Simulation summary

According to HSE06 hybrid DFT, C(N)-Hᵢ in beta-Si₃N₄ (on the N site with 3 Si neighbours at a mean 1.73 Å, net spin 0 μB at charge +2 and 1 μB at charge +1, in a metastable form at charge +1) (remark: one charge is never the lowest (negative U); the pair isn't bound at some charges) has a charge-state transition level (2+/+) referenced to the VBM of 0.43 eV and a charge-state transition level (2+/+) under the CBM of 5.34 eV. At the r2SCAN meta-GGA level, Be(Ga)-Zr(Ga) in monoclinic Ga₂O₃ (in its lowest form at each charge) (remark: its two charges lie on unlike sites or axes; one charge would lose its carrier to a band; not checked against measurements) shows a charge-state transition level (+/0) referenced to the VBM of -0.14 eV, a linear pressure coefficient of ε(+1/0) − E_VBM of -13 meV/GPa and a d[EC − ε(+1/0)]/dP of 58 meV/GPa.